r²SCAN+rVV10 run on BiAlO3 (perovskite), stress-free, space group R3c, pseudocubic axes a ≤ b ≤ c (remark: this method missed its lab check; the cell is polar, so this may be a frozen ferroelectric's response) finished: soft-mode fraction of the ionic dielectric constant along a = 0.22, relative contribution of the soft mode to the lattice dielectric constant along b = 0.22